Q: What does r²SCAN give for orthorhombic Na9Ga4 in #63 (+2% biaxial strain in the (001) plane)?
A: The volume is 26.8 A^3/atom.

Task: estimate the LDA result for tetragonal Nb3MoCo12 in #123 (remark: doubtful: it includes the strain energy of another functional's geometry).
Answer: formation enthalpy -0.21 eV per atom

Q: What does PET-OMat-S (machine-learned potential) give for Cu2ZnGeTe4 in I-42m (-1.5% uniaxial strain along [001])?
A: The E_strained − E_unstrained is 0.761 meV/atom and the tension-positive uniaxial stress is -0.565 GPa.

Q: What does r²SCAN give for cubic LaCoO3 in Pm-3m (at 5 GPa) (remark: doubtful)?
A: The magnetic moment is 0.31 μB/atom.
In the lab, LaCoO3 (phase not stated) shows a saturation moment per atom of 0.14 μB (epitaxial film under tensile strain).

Task: estimate the PBEsol result for trigonal ordered Ge0.75Si0.25 in #156 (-1.2% biaxial strain in the (0001) plane).
Answer: lowest Γ-point phonon frequency excluding acoustic modes (imaginary reported as negative) 48.07 cm-1

Q: What does GFN1-xTB (tight binding) give for 2H-WSSe in #186?
A: The volume is 17.8 A^3/atom.

Task: estimate the PBE result for CrMoN2 in Cm (remark: doubtful: it includes the strain energy of another functional's geometry).
Answer: formation enthalpy -0.10 eV per atom

Task: estimate the SevenNet-l3i5 (machine-learned potential) result for trigonal CdGe2Te3 in #164.
Answer: volume 27.6 A^3/atom